{"compound": "triclinic CoOs2F12", "space_group": "P-1, no. 2", "method": "r²SCAN+U+rVV10", "Os-site V_zz [×10²¹ V/m²]": -0.39, "η of the EFG at Os": 0.47}
{"compound": "monoclinic Ba2Ir2Si2B", "space_group": "C2/m, no. 12", "method": "r2SCAN meta-GGA", "Ir-site V_zz [×10²¹ V/m²]": 9.00, "η of the EFG at Ir": 0.01}
{"compound": "Ti2Fe2RhIrAl2", "space_group": "P-4m2", "method": "r2SCAN meta-GGA", "Ir-site V_zz [×10²¹ V/m²]": -0.80, "η of the EFG at Ir": 0.00, "magnitude of the Ir quadrupole coupling constant [MHz]": 15.9, "maximum iridium nuclear quadrupole resonance (NQR) frequency [MHz]": 7.93}
{"compound": "L12 ErPt3", "method": "r2SCAN meta-GGA", "Pt-site V_zz [×10²¹ V/m²]": -9.32, "η of the EFG at Pt": 0.00}
{"compound": "NdIrGe", "space_group": "Pnma", "method": "r2SCAN meta-GGA", "Ir-site V_zz [×10²¹ V/m²]": 21.7, "η of the EFG at Ir": 0.20, "magnitude of the Ir quadrupole coupling constant [MHz]": 429, "maximum iridium nuclear quadrupole resonance (NQR) frequency [MHz]": 216}
{"compound": "orthorhombic Ni6Pd5Pt", "space_group": "Immm, no. 71", "method": "r2SCAN meta-GGA", "Pt-site V_zz [×10²¹ V/m²]": 2.76, "η of the EFG at Pt": 0.34}
{"compound": "Mg3RhIr2Ga3", "space_group": "P-62m", "method": "r2SCAN meta-GGA", "Rh-site V_zz [×10²¹ V/m²]": 0.95}
{"compound": "monoclinic La5Ga", "space_group": "C2/m, no. 12", "method": "r2SCAN meta-GGA", "Ga-site V_zz [×10²¹ V/m²]": -0.51, "η of the EFG at Ga": 0.55, "magnitude of the Ga quadrupole coupling constant [MHz]": 2.13, "maximum gallium nuclear quadrupole resonance (NQR) frequency [MHz]": 1.12}
{"compound": "rhombohedral AuIn2Te", "space_group": "R-3m, no. 166", "method": "r²SCAN+rVV10", "Au-site V_zz [×10²¹ V/m²]": 2.82, "η of the EFG at Au": 0.01, "magnitude of the Au quadrupole coupling constant [MHz]": 37.3, "maximum gold nuclear quadrupole resonance (NQR) frequency [MHz]": 18.7}
{"compound": "hexagonal Y3Pd2AuIn3", "space_group": "P-62m, no. 189", "method": "r2SCAN meta-GGA", "Au-site V_zz [×10²¹ V/m²]": 14.6, "η of the EFG at Au": 0.00, "magnitude of the Au quadrupole coupling constant [MHz]": 194, "maximum gold nuclear quadrupole resonance (NQR) frequency [MHz]": 96.8}
{"compound": "tetragonal TlAgHgF6", "space_group": "P42nm, no. 102", "method": "r2SCAN meta-GGA", "Hg-site V_zz [×10²¹ V/m²]": 11.2, "η of the EFG at Hg": 0.16}
{"compound": "HgGa2TeSe3", "space_group": "P1", "method": "r²SCAN+rVV10", "Hg-site V_zz [×10²¹ V/m²]": -6.57, "η of the EFG at Hg": 0.53, "magnitude of the Hg quadrupole coupling constant [MHz]": 61.5, "maximum mercury nuclear quadrupole resonance (NQR) frequency [MHz]": 32.2}
{"compound": "BaPt3Ga2", "space_group": "P6/mmm", "method": "r2SCAN meta-GGA", "Pt-site V_zz [×10²¹ V/m²]": 9.41, "η of the EFG at Pt": 0.51}
{"compound": "orthorhombic Y2MnIr2", "space_group": "Immm, no. 71", "method": "r2SCAN meta-GGA", "Ir-site V_zz [×10²¹ V/m²]": -29.9, "η of the EFG at Ir": 0.61, "magnitude of the Ir quadrupole coupling constant [MHz]": 590, "maximum iridium nuclear quadrupole resonance (NQR) frequency [MHz]": 313}
{"compound": "hexagonal SrPt6B2", "space_group": "P6/mmm, no. 191", "method": "r2SCAN meta-GGA", "B-site V_zz [×10²¹ V/m²]": -0.16, "magnitude of the B quadrupole coupling constant [MHz]": 0.157, "maximum boron nuclear quadrupole resonance (NQR) frequency [MHz]": 0.078}
{"compound": "tetragonal Zr4IrCu", "space_group": "I422, no. 97", "method": "r2SCAN meta-GGA", "Ir-site V_zz [×10²¹ V/m²]": -9.59, "η of the EFG at Ir": 0.00}
{"compound": "tetragonal IrPd4Zn5", "space_group": "P4/mmm, no. 123", "method": "r2SCAN meta-GGA", "Ir-site V_zz [×10²¹ V/m²]": 4.18, "η of the EFG at Ir": 0.00, "magnitude of the Ir quadrupole coupling constant [MHz]": 82.4, "maximum iridium nuclear quadrupole resonance (NQR) frequency [MHz]": 41.2}
{"compound": "orthorhombic Ba2SrAu", "space_group": "Cmcm, no. 63", "method": "r2SCAN meta-GGA", "Ba-site V_zz [×10²¹ V/m²]": 2.84, "η of the EFG at Ba": 0.41, "magnitude of the Ba quadrupole coupling constant [MHz]": 16.2, "maximum barium nuclear quadrupole resonance (NQR) frequency [MHz]": 8.32, "η of the EFG at Sr": 0.52}
{"compound": "Hf3Ir2Au3", "space_group": "P-62m", "method": "r2SCAN meta-GGA", "Ir-site V_zz [×10²¹ V/m²]": 21.4, "η of the EFG at Ir": 0.00}
{"compound": "monoclinic Ca8PtAg2", "space_group": "C2/m, no. 12", "method": "r2SCAN meta-GGA", "Pt-site V_zz [×10²¹ V/m²]": -3.03, "η of the EFG at Pt": 0.74, "η of the EFG at Ag": 0.13}
{"compound": "MgHgSe2", "space_group": "I-42d", "method": "r²SCAN+rVV10", "Hg-site V_zz [×10²¹ V/m²]": 1.04, "η of the EFG at Hg": 0.00}
{"compound": "rhombohedral Sr2Pt6BSb", "space_group": "R-3m, no. 166", "method": "r2SCAN meta-GGA", "Pt-site V_zz [×10²¹ V/m²]": -11.8, "η of the EFG at Pt": 0.09}
{"compound": "triclinic Co2Pd2Pt5", "space_group": "P-1, no. 2", "method": "r2SCAN meta-GGA", "Co-site V_zz [×10²¹ V/m²]": -4.40, "η of the EFG at Co": 0.15, "magnitude of the Co quadrupole coupling constant [MHz]": 44.7, "maximum cobalt nuclear quadrupole resonance (NQR) frequency [MHz]": 9.56, "Pd-site V_zz [×10²¹ V/m²]": 1.16}
{"compound": "tetragonal Sr2CaLaIr", "space_group": "P4/mmm, no. 123", "method": "r2SCAN meta-GGA", "La-site V_zz [×10²¹ V/m²]": -7.64, "magnitude of the La quadrupole coupling constant [MHz]": 38.0, "maximum lanthanum nuclear quadrupole resonance (NQR) frequency [MHz]": 8.15}
{"compound": "AgCuHgSiS4", "space_group": "I-4", "method": "r2SCAN meta-GGA", "Ag-site V_zz [×10²¹ V/m²]": 0.00, "Hg-site V_zz [×10²¹ V/m²]": 19.8}
{"compound": "trigonal AgAuV2S4", "space_group": "P-3m1, no. 164", "method": "r2SCAN meta-GGA", "Au-site V_zz [×10²¹ V/m²]": -39.3, "η of the EFG at Au": 0.01, "magnitude of the Au quadrupole coupling constant [MHz]": 520, "maximum gold nuclear quadrupole resonance (NQR) frequency [MHz]": 260}
{"compound": "orthorhombic Sc3PtGaAl2Ge2", "space_group": "Amm2, no. 38", "method": "r2SCAN meta-GGA", "Pt-site V_zz [×10²¹ V/m²]": 4.74, "η of the EFG at Pt": 0.30}
{"compound": "monoclinic Ba8RhPt2Au", "space_group": "P2/m, no. 10", "method": "r2SCAN meta-GGA", "Pt-site V_zz [×10²¹ V/m²]": 5.22, "η of the EFG at Pt": 0.97, "Au-site V_zz [×10²¹ V/m²]": 12.8, "η of the EFG at Au": 0.24}
{"compound": "TiTaCo2Ir2Zn2", "space_group": "P-4m2", "method": "r2SCAN meta-GGA", "Ir-site V_zz [×10²¹ V/m²]": 1.08, "η of the EFG at Ir": 0.83, "magnitude of the Ir quadrupole coupling constant [MHz]": 21.4, "maximum iridium nuclear quadrupole resonance (NQR) frequency [MHz]": 11.9}
{"compound": "PtCu4Au2", "space_group": "I4/mmm", "method": "r2SCAN meta-GGA", "Au-site V_zz [×10²¹ V/m²]": -23.5, "η of the EFG at Au": 0.69, "magnitude of the Au quadrupole coupling constant [MHz]": 311, "maximum gold nuclear quadrupole resonance (NQR) frequency [MHz]": 167}
{"compound": "Zr5Mn4Pt", "space_group": "P4/mmm", "method": "r2SCAN meta-GGA", "Pt-site V_zz [×10²¹ V/m²]": -17.9, "η of the EFG at Pt": 0.00}
{"compound": "SrAu4Sn", "space_group": "F-43m", "method": "r2SCAN meta-GGA", "Au-site V_zz [×10²¹ V/m²]": -23.0, "η of the EFG at Au": 0.00, "magnitude of the Au quadrupole coupling constant [MHz]": 304, "maximum gold nuclear quadrupole resonance (NQR) frequency [MHz]": 152}